compound & symmetry & case & functional & result \\
\hline
LaCo2B2N & I4/mmm & - & DFT (r2SCAN) & unsigned quadrupole coupling constant (QCC) of Co 45.6 MHz; maximum cobalt nuclear quadrupole resonance (NQR) frequency 9.77 MHz; Vzz at the B nucleus -0.37 ×10²¹ V/m²; EFG asymmetry (B) 0.00; unsigned quadrupole coupling constant (QCC) of B 0.363 MHz; maximum boron nuclear quadrupole resonance (NQR) frequency 0.181 MHz \\
TlSr2CoO5 & Cmc21 & - & r2SCAN+U & Co spin moment magnitude (with SOC) 2.75 Bohr magnetons \\
HfFe4Rh & F-43m & - & r2SCAN with spin–orbit coupling & orbital moment of Hf for a-axis magnetisation -0.032 Bohr magnetons; orbital moment of Fe for a-axis magnetisation 0.049 Bohr magnetons; orbital moment of Rh for a-axis magnetisation 0.094 Bohr magnetons \\
Pb4VSb3O13 & Cm & 121Sb Mössbauer spectrum & DFT (r2SCAN) & ⟨δ⟩ relative to InSb 7.82 mm/s \\
C18H20Li2O12 & P-1 & - & r2SCAN+rVV10 shifted to the HSE06 gap & theoretical absorption onset relative to the band gap 0.25 eV; direct absorption onset at α = 10 μm⁻¹ 3.70 eV; coefficient of direct absorption for 589 nm light 0.00 per μm; maximum theoretical PV efficiency for a 0.5-micrometer-thick absorber (direct absorption only) 7.3 % \\
Rb6H5Cl & C2/m & - & r2SCAN+rVV10 shifted to the HSE06 gap & direct absorption onset at α = 1 μm⁻¹ 4.41 eV; theoretical absorption onset relative to the band gap 0.01 eV; direct absorption onset at α = 10 μm⁻¹ 4.53 eV; coefficient of direct absorption for 589 nm light 0.00 per μm; maximum theoretical PV efficiency for a 0.5-micrometer-thick absorber (direct absorption only) 0.0 % \\
calcium platinum aluminum silicide (Ca2Pt4AlSi3) & P-4m2 & - & DFT (r2SCAN) & ħω_p (intraband, unscreened) 4.56 eV; minimum unscreened ħω_p over polarizations 2.74 eV; position of the lowest plasmon resonance 17.53 eV; localized surface plasmon resonance quality factor −ε1/ε2 at 633 nm 0.84; opaque-surface solar absorptance α_sol 34 %; VLT (10 nm film) 39 % \\
C5H5AgO4 & C2/c & - & hybrid DFT (HSE06) & theoretical smallest direct gap 4.88 eV; theoretical Eg^SOC 4.37 eV \\
CsSc(HPO4)2 & P21/c & - & hybrid DFT (HSE06) & theoretical smallest direct gap 7.13 eV; theoretical Eg^SOC 7.13 eV \\
Cs2PCl7 & Fm-3m & - & r2SCAN+rVV10 & theoretical smallest direct gap 1.71 eV \\
sodium aluminum antimonide (Na2Al2Sb3) & P21/c & - & r2SCAN+rVV10 shifted to the HSE06 gap & refractive index n (λ → ∞) 3.19; optical permittivity ε_opt 10.2; refractive index at a wavelength of 589 nm 3.90; zero-frequency electronic birefringence Δn(0) 0.307; birefringence at a wavelength of 589 nm 0.578; direct absorption onset at α = 1 μm⁻¹ 1.43 eV \\
niobium vanadium iridium germanide (NbVIr2Ge2) & Pm & - & r2SCAN with spin–orbit coupling & band gap Eg including spin-orbit coupling (r2SCAN) 0.51 eV \\
BaPuTiO6 & P-31c & - & DFT (r2SCAN) & me* in the ab plane 11 m_e \\
thorium silver carbide (Th3AgC) & Cmcm & - & DFT (r2SCAN) & Vzz at the Ag nucleus 7.29 ×10²¹ V/m²; EFG asymmetry (Ag) 0.06; Vzz at the C nucleus 0.21 ×10²¹ V/m²; EFG asymmetry (C) 0.51 \\
C8H5NiS5 & P21 & - & r2SCAN+rVV10 & formation energy from the elements 0.11 eV per atom \\
wolframite-type GaNbO4 & - & - & r2SCAN with spin–orbit coupling & valence-band spin splitting 0.00 meV; valence-band spin-splitting constant 0.00 eV Å; SOC-induced conduction-band spin splitting 0.00 meV; conduction-band spin-splitting coefficient α 0.00 eV Å \\